compound	symmetry	theory	result
orthorhombic AlCo$_3$	Cmcm, No. 63	DFT (r2SCAN)	μ$_{0M}$ 1.26 T; spin polarisation at the Fermi level -54 %
monoclinic In$_4$Cu$_2$Ca$_3$	C2/m, No. 12	DFT (r2SCAN)	density of states at the Fermi level 0.40 per eV per atom
tetragonal WRb$_2$Br$_2$F$_4$	I4/mmm, No. 139	hybrid DFT (HSE06)	calculated direct band gap 2.50 eV
cubic RuFeTaTi	F$\bar{4}$3m, No. 216	DFT (r2SCAN)	perceptual lightness L* 81; CIELAB a* (+ red, − green) -2; b* coordinate in CIELAB colour space 1; colour coordinate C* (CIELAB) 3
tetragonal CuZr$_2$Sc	I4/mmm, No. 139	DFT (r2SCAN)	enthalpy of formation -0.09 eV atom⁻¹
NaCa2C3H	P4/mbm	DFT (r2SCAN)	atomic volume 13.3 Å3/atom
hexagonal In$_2$Ca	P6$_3$/mmc, No. 194	DFT (r2SCAN)	reflectivity at 450 nm 66 %; reflectivity at 550 nm 69 %; reflectivity at 633 nm 69 %; reflectivity at 650 nm 67 %
terbium iron iodide Tb7FeI12	R-3	r2SCAN+rVV10	B/G 1.52; longitudinal sound velocity 2.59 km/s; S-wave velocity V$_S$ 1.53 km/s; average sound velocity 1.70 km/s; Debye temperature θ$_D$ 152 K; κ$_{ph}$,min 0.29 W/mK
rhombohedral AcBe$_2$CsF$_8$	R$\bar{3}$, No. 148	DFT (r2SCAN)	average Cs Bader charge 0.94 e; average Be Bader charge 1.78 e; average Ac Bader charge 2.53 e; average F Bader charge -0.88 e
MgZnSe2	Pmn21	hybrid DFT (HSE06)	calculated direct band gap 2.98 eV; calculated band gap with SOC 2.86 eV; calculated smallest same-k valence-to-conduction gap with SOC 2.86 eV
tetragonal SnGaNi$_2$La	P4/nmm, No. 129	DFT (r2SCAN)	gallium 4s occupation number per atom 1.2; Ga 4s-band center vs. E$_F$ (occupied states) -6.35 eV; gallium 4p occupation number per atom 2.2; Ga 4p-band center vs. E$_F$ (occupied states) -2.74 eV; tin 5s occupation number per atom 1.4; Sn 5s-band center vs. E$_F$ (occupied states) -7.75 eV
tetragonal Co$_5$Nb$_4$As$_5$	I$\bar{4}$, No. 82	DFT (r2SCAN)	electron effective mass m$_n$* (density of states) 4.4 m_e; N$_C$ (300 K) 2.3e+20 cm^-3; energy distance from the lowest conduction band to the next 0.00 eV; effective mass of holes 5.2 m_e; hole density-of-states effective mass 9.3 m_e; effective density of states in the valence band at room temperature 7.2e+20 cm^-3
triclinic C$_{18}$H$_{18}$Cu$_3$N$_{18}$Na$_2$O$_6$	P$\bar{1}$, No. 2	r2SCAN+rVV10	NN Na–O separation 2.26 Å
rhombohedral Au$_4$Th$_3$	R$\bar{3}$, No. 148	DFT (r2SCAN)	interband imaginary permittivity ε″ at 0.5 eV 105; interband imaginary permittivity ε″ at 0.75 eV 71; interband imaginary permittivity ε″ at 1 eV 48; interband imaginary permittivity ε″ at 1.25 eV 38; interband imaginary permittivity ε″ at 1.5 eV 28; interband imaginary permittivity ε″ at 2 eV 17
La3Fe2Ge2N3	I4/mmm	DFT (r2SCAN)	NN Ge–N separation 1.91 Å; NN Fe–Ge separation 2.40 Å; NN La–N separation 2.45 Å
monoclinic VMnI$_4$	P2/m, No. 10	r2SCAN+U+rVV10	magnitude of m$_s$(Mn) with SOC 4.61 μ_B; magnitude of m$_s$(V) with SOC 2.70 μ_B
orthorhombic GaBa$_2$GeAs	Pmmn, No. 59	r2SCAN+rVV10	NN Ga–As separation 2.45 Å; NN Ga–Ge separation 2.54 Å; NN Ba–As separation 3.32 Å
CaNiIn4	Pmma	DFT (r2SCAN)	interband imaginary permittivity ε″ at 0.5 eV 39; interband imaginary permittivity ε″ at 0.75 eV 35; interband imaginary permittivity ε″ at 1 eV 36; interband imaginary permittivity ε″ at 1.25 eV 52; interband imaginary permittivity ε″ at 1.5 eV 53; interband imaginary permittivity ε″ at 2 eV 27
hexagonal Ga$_2$CuMg$_3$Gd$_3$	P$\bar{6}$2m, No. 189	DFT (r2SCAN)	gadolinium 5d occupation number per atom 2.3; Gd 5d-band center vs. E$_F$ (occupied states) -1.51 eV; gadolinium 4f occupation number per atom 7.0; Gd 4f-band center vs. E$_F$ (occupied states) -5.30 eV; copper 3d occupation number per atom 9.8; Cu 3d-band center vs. E$_F$ (occupied states) -3.00 eV
orthorhombic Sn$_2$Ga$_3$In	Cmmm, No. 65	DFT (r2SCAN)	plasma energy 9.88 eV; rms electron group velocity at E$_F$ 14.0 ×10⁵ m/s; ρ·λ 7.38 ×10⁻¹⁶ Ω m²; lowest plasma frequency ω$_p$ 9.79 eV; ω$_p$,max 9.93 eV; figure of merit ρλ along the optimal transport axis 7.25 ×10⁻¹⁶ Ω m²
monoclinic C$_8$H$_5$ClN$_2$O	P2$_1$/c, No. 14	r2SCAN with spin–orbit coupling	spin splitting of the valence band 0.00 meV; valence-band spin-splitting strength α$_v$ 0.00 eV Å; conduction-band spin splitting 0.00 meV; spin-splitting coefficient α for conduction electrons 0.00 eV Å
orthorhombic BiCdSrK$_2$Sb	Pmc2$_1$, No. 26	r2SCAN+rVV10	E above hull 5 meV atom⁻¹; E$_{coh}$ per atom 2.47 eV atom⁻¹; mass density 4.96 g/cc; SOC-corrected formation energy -0.724 eV atom⁻¹
monoclinic ScCs$_3$S$_3$	C2/m, No. 12	r2SCAN+rVV10	effective mass of electrons at an angle of 2° to the normal of the (100) plane 0.84 m_e; electron effective mass along a direction 2° from [001] 2.3 m_e; m$_e$* along b 4.1 m_e
double perovskite FeCa$_2$SbO$_6$	-	r2SCAN+U	elastic modulus c$_{11}$ 276 GPa; elastic modulus c$_{12}$ 118 GPa; elastic modulus c$_{13}$ 110 GPa; elastic modulus c$_{22}$ 291 GPa; elastic modulus c$_{23}$ 111 GPa; elastic modulus c$_{33}$ 287 GPa